First-principles data

DFT (PBEsol) predicts that a (101)-oriented surface of LiBiZnO₂(SO₄) in Pnma has a surface energy σ of 0.36 J/m2.
r2SCAN+rVV10 predicts that a (110)-oriented surface of Mg₇MoSn₈Sb₁₆ (magnesium molybdenum tin antimonide) in P4̄ has a surface energy σ of 0.57 J/m2.
r2SCAN meta-GGA predicts that the (001) surface of CaLaAlHfO6 in Pc has a surface energy σ of 1.47 J/m2.
r2SCAN+rVV10 predicts that the (0001) surface of Sr2GaAl in R3m has a surface energy σ of 0.41 J/m2.
DFT (PBEsol) predicts that the (110) surface of Ti2Fe4GeSi in P4/mmm (no spin) (remark: may be polar) has a surface energy σ of 3.30 J/m2.
r2SCAN+rVV10 predicts that a (0001)-oriented surface of Y₄Te₃S₃ in R3m has a surface energy σ of 0.14 J/m2.
r2SCAN meta-GGA predicts that a (110)-oriented surface of Mg₂Zr₃N₅ (magnesium zirconium nitride) in I4/mmm has a surface energy σ of 1.37 J/m2.
r2SCAN meta-GGA predicts that the (311) surface of Cu2O3 in Fdd2 (remark: may be polar) has a surface energy σ of 0.94 J/m2.